Calculated properties

a-InGaZnO4 (cooling rate 270 K/ps), H on metal at an O vacancy holding one H (charge -1; with two electrons trapped on metals)
functional: LAK on r²SCAN geometries
remark: such values missed their lab check, which had only other elements; a learned potential made the glass; most sites may ionize in a larger cell; some sites aren't minima in HSE06; some sites include a lasting rearrangement of the glass; most sites are probably less stable than at charge +1
mean abs(C_Q) for ²H over 26 sites: 0.069 MHz
²H quadrupole coupling e²qQ/h (C_Q), smallest magnitude among 26 sites: 0.039 MHz
²H quadrupole coupling e²qQ/h (C_Q), largest magnitude among 26 sites: 0.103 MHz
²H NQCC (C_Q) magnitude scatter (1σ, N = 26 sites): 0.019 MHz
size of the quadrupole coupling C_Q of ²H, mean over the 4 sites where it's bonded to 1 Ga and 1 Zn: 0.070 MHz

hexagonal MoSi2 in P6_222, No. 180, mode I cleavage on (0001), C40 structure, cut between atomic planes 2.19 Å apart, with Mo and Si outermost on both sides
functional: r2SCAN
remark: treated as a metal, though r2SCAN gives it a small gap
traction at a rigid opening displacement of 0.15 Å: 21.0 GPa
traction at a rigid opening displacement of 0.3 Å: 31.8 GPa
traction at a rigid opening displacement of 0.45 Å: 35.4 GPa
traction at a rigid opening displacement of 0.5 Å: 35.6 GPa
traction at a rigid opening displacement of 0.6 Å: 34.9 GPa
traction at a rigid opening displacement of 0.8 Å: 31.2 GPa

m-ZrO2, N_O–C_O complex, charge +2, spin 1/2, on the O site with 3 Zr at a mean 2.09 Å and the O site with 3 Zr at a mean 2.09 Å, about C1 symmetry, nucleus: Zr with 6 O at 2.04 to 2.29 Å and 1 C at 2.41 Å, 2.41 Å from the atom with the most spin
functional: DD-PBE0 on HSE06 geometries
remark: hardly checked against measurements for such a metal; the orbital term is left out, and may be large; the isotropic part lacks core polarization
b(⁹¹Zr) (axial hf coupling, A∥ = a + 2b): -5.08 MHz

α-cristobalite SiO2(101) with 4.9 single silanols per nm², reaction O-W(NtBu)2(NMe2)* + O3 → O-W(NtBu)2(NMeCH2-OOOH)* (oxidant's insertion; following O-H* + W(NtBu)2(NMe2)2 → O-W(NtBu)2(NMe2)* + HNMe2; the grafted W is bonded to one O of the surface), 1.63 nm² cell
functional: r²SCAN+rVV10
remark: not checked against measurements; a higher saddle may lie on the way; a lower path may exist; an electron probably moves on adsorption; one determinant describes ozone poorly; the surface has already gained unpaired spins
surface reaction barrier from the adsorbed reactant, E_act: 0.84 eV
overall energy barrier (largest rise from any state to a later one): 0.84 eV

borophosphosilicate glass with three B and two P to 14 Si (modelled as Si28B6P4O75), reaction P-O + CH3OH → P-OCH3 + H-O of one molecule with one P-O bond, at one 1.59 Å bond picked as typical, with the attacked P bonded to 4 O, and the leaving O to 1 P and 1 Si at an angle of 129° to the bond
functional: PBE0-D3(BJ) on r²SCAN+rVV10 geometries
remark: the same calculation in r2SCAN+rVV10 missed its lab check on reaction energies; the glass is a bond-switching model
ΔE_rxn (vs. free molecule + empty glass, negative = favourable): 0.14 eV

formation of RhH2(SiCl3)(CO)3 from RhH(CO)3 and SiHCl3 by gas-phase oxidative addition
functional: CCSD(T)//ωB97X-D3(BJ)
remark: the same calculation in ωB97M-V missed its lab check on activation energies; its basis overbinds saddles with such heavy atoms, so the barrier is probably too low
activation enthalpy ΔH‡ at 298 K for the singlet pathway from isolated reactants: -15.4 kJ/mol

Ge hopping along the coincidence-site interface of Cu(111) with Si-terminated cubic 3C-SiC(111), matched at 13:9 surface cells, rotated by 13.9°, SiC strained by -1.4% and -1.4%
functional: RPBE
remark: the same calculation in r2SCAN missed its lab check; an idealized interface
Ge–V pair migration energy along [-101] (Cu sites): 0.78 eV
Ge–V pair migration energy along [1-21] (Cu sites): 0.78 eV

ferroelectric o-phase (Pca21) Hf0.5Zr0.5O2 (001) layer between two grounded W (110) contacts, 8 cation planes thick, ordered alloy, bcc W strained to fit the film, abrupt single-domain model, polarization counted from cubic fluorite, with Mo in place of the metal of the electrode's first plane at its top interface
functional: r²SCAN+rVV10
remark: not checked against measurements; such voltages were far off in lab checks, mostly with the wrong sign
built-in voltage (ΦBn,top − ΦBn,bottom)/q at D = 0: -0.15 V

Ti(N(CH3)2)4(g) + 2SiH2Cl2(g) = TiSi2(s) + 2HN(CH3)2(g) + 2CH3NCH2(g) + 4HCl(g)
functional: rev-vdW-DF2
remark: this method missed its lab check, putting depositions too far uphill
reaction energy from total electronic energies: 5.29 eV
reaction free energy at 200 °C with each gas at 1 bar: 1.86 eV
reaction free energy at 300 °C with each gas at 1 bar: 1.20 eV
reaction free energy at 400 °C with each gas at 1 bar: 0.53 eV

amorphous In-Ga oxide (In:Ga = 3:1), Ga atom (neighbours O at 1.87, 1.87 and 1.93 Å; H at 1.54 Å; nearest metal In at 2.93 Å; 1.54 Å from the defect) at an O vacancy holding one H (charge 0; as H on metal; the missing O was bonded to 2 In and 1 Ga; nearest metals In at 2.0 Å, Ga at 2.2 Å, Ga at 2.9 Å, In at 3.3 Å and In at 3.6 Å)
functional: r2SCAN
remark: not checked against measurements; a learned potential made the glass; it may ionize in a larger cell; this method's Ga and In couplings were 30 to 70% too small in two measured radicals; the isotropic part lacks core polarization; this form is never the stable one in HSE06
⁶⁹Ga isotropic hyperfine coupling constant: 131 MHz
smallest-magnitude ⁶⁹Ga A-tensor principal value: 124 MHz
⁶⁹Ga hyperfine tensor eigenvalue of second-largest magnitude: 124 MHz
⁶⁹Ga hyperfine coupling Azz (largest-magnitude principal value): 144 MHz

amorphous phase of In-Ga-Zn-O with 1:4:1 cation stoichiometry, In atom (bonded to 5 O; to 4 O without the defect; 3.30 Å from the defect) at interstitial H (charge +1; as a hydroxyl; nearest metals Ga at 2.4 Å, Ga at 2.6 Å, In at 2.6 Å, Zn at 2.8 Å and In at 3.3 Å)
functional: HSE06 on r²SCAN geometries
remark: such values missed their lab check, which had only other elements; a learned potential made the glass; includes a lasting rearrangement of the glass
QCC C_Q for In-115: -247 MHz

the aqueous conversion of [Ba(C6H5O2)(H2O)8]⁺ (capped square antiprismatic, singlet, ligand bound by 1 phenolic O, protonated at phenolic O) to [Ba(C6H5O2)(H2O)6]⁺ (pentagonal bipyramidal, singlet, ligand bound by 1 phenolic O, protonated at phenolic O), balanced by liquid water; ligand, in any protonation state: catecholate
functional: ωB97M-V/SMD//B3LYP-D4 with no outer waters
remark: not checked against measurements
standard Gibbs free energy change at 25 °C: -4.5 kJ/mol